formula, symmetry, functional, result
Y₃Mg₃Rh₂Ga, P6̄2m, DFT-r2SCAN, V_zz(Y) -4.58 ×10²¹ V/m²; asymmetry parameter of the electric field gradient at Y 0.88; V_zz(Mg) -0.44 ×10²¹ V/m²; asymmetry parameter of the electric field gradient at Mg 0.37; magnitude of e²qQ/h at the Mg site 2.10 MHz; maximum magnesium nuclear quadrupole resonance (NQR) frequency 0.614 MHz
RbRuH₂Cl₈, P1̄, r2SCAN+rVV10, V_zz(Rb) -0.60 ×10²¹ V/m²; asymmetry parameter of the electric field gradient at Rb 0.86; magnitude of e²qQ/h at the Rb site 1.94 MHz; maximum rubidium nuclear quadrupole resonance (NQR) frequency 1.08 MHz; V_zz(Ru) -3.60 ×10²¹ V/m²; asymmetry parameter of the electric field gradient at Ru 0.48
TaRhCu₂, I4̄m2, DFT-r2SCAN, V_zz(Ta) 1.65 ×10²¹ V/m²; asymmetry parameter of the electric field gradient at Ta 0.00; magnitude of e²qQ/h at the Ta site 126 MHz; maximum tantalum nuclear quadrupole resonance (NQR) frequency 27.0 MHz; V_zz(Rh) -4.55 ×10²¹ V/m²; asymmetry parameter of the electric field gradient at Rh 0.00
LaAgZn, C2/m, DFT-r2SCAN, V_zz(La) 6.56 ×10²¹ V/m²; asymmetry parameter of the electric field gradient at La 0.38; magnitude of e²qQ/h at the La site 32.7 MHz; maximum lanthanum nuclear quadrupole resonance (NQR) frequency 6.90 MHz; V_zz(Ag) 9.67 ×10²¹ V/m²; asymmetry parameter of the electric field gradient at Ag 0.36
CsHSO₄, P2₁/c, DFT-r2SCAN, V_zz(Cs) 2.64 ×10²¹ V/m²; asymmetry parameter of the electric field gradient at Cs 0.85; magnitude of e²qQ/h at the Cs site 0.219 MHz; maximum cesium nuclear quadrupole resonance (NQR) frequency 0.043 MHz; V_zz(H) 2.32 ×10²¹ V/m²; asymmetry parameter of the electric field gradient at H 0.17
Y₃Cu₄Si₄, Immm, DFT-r2SCAN, V_zz(Cu) -2.04 ×10²¹ V/m²; asymmetry parameter of the electric field gradient at Cu 0.61; magnitude of e²qQ/h at the Cu site 10.8 MHz; maximum copper nuclear quadrupole resonance (NQR) frequency 5.75 MHz
TiVSe₃, R3̄, DFT-r2SCAN, V_zz(Ti) -2.45 ×10²¹ V/m²; asymmetry parameter of the electric field gradient at Ti 0.00; magnitude of e²qQ/h at the Ti site 14.6 MHz; maximum titanium nuclear quadrupole resonance (NQR) frequency 3.13 MHz; V_zz(V) 0.48 ×10²¹ V/m²; asymmetry parameter of the electric field gradient at V 0.00
Y₅Ag₂, C2/c, DFT-r2SCAN, V_zz(Ag) -5.04 ×10²¹ V/m²; asymmetry parameter of the electric field gradient at Ag 0.87
AuNpN, P4/nmm, DFT-r2SCAN, V_zz(N) 1.09 ×10²¹ V/m²; asymmetry parameter of the electric field gradient at N 0.00; magnitude of e²qQ/h at the N site 0.539 MHz; maximum nitrogen nuclear quadrupole resonance (NQR) frequency 0.404 MHz
Ag₅AsSe₆, C2/m, DFT-r2SCAN, V_zz(As) 1.41 ×10²¹ V/m²; asymmetry parameter of the electric field gradient at As 0.20; magnitude of e²qQ/h at the As site 10.6 MHz; maximum arsenic nuclear quadrupole resonance (NQR) frequency 5.35 MHz
Li₄FeP₆O₁₈, P1, r2SCAN+U, V_zz(Fe) 15.4 ×10²¹ V/m²; asymmetry parameter of the electric field gradient at Fe 0.57
Ca₃EuBr₈, R3̄m, r2SCAN+rVV10, V_zz(Eu) 1.28 ×10²¹ V/m²; asymmetry parameter of the electric field gradient at Eu 0.00; magnitude of e²qQ/h at the Eu site 28.0 MHz; maximum europium nuclear quadrupole resonance (NQR) frequency 8.41 MHz